crystal	space group	case	theory	result
VMoS₄	P6̄m2	(0001)-plane biaxial strain: -2.4%	optB88-vdW	calculated E_g 0.00 eV
Ca2MnCoO6	P4/mmm	-	PBE	magnetic moment per atom 0.49 μB per atom